Calculated properties

We ran DFT-r2SCAN on tetragonal PtCrGeO$_{6}$ (#102) and found that its EFG V$_{zz}$ (Cr) is -7.36 ×10²¹ V/m², its EFG asymmetry parameter η at the Cr site is 0.23, its absolute value of the nuclear quadrupole coupling constant of chromium is 26.7 MHz, its highest zero-field quadrupole resonance frequency of the Cr nuclei is 13.5 MHz, its EFG V$_{zz}$ (Ge) is 2.54 ×10²¹ V/m² and its EFG asymmetry parameter η at the Ge site is 0.93.
We ran r²SCAN+U on tetragonal CuCoF$_{4}$ (#140) and found that its effective DOS N$_{v}$ (T = 300 K) is 1.1e+21 per cm³, its energy separation to the next valence band of the same spin is 0.00 eV and its energy separation between the spin-up and spin-down valence-band maxima is 0.03 eV.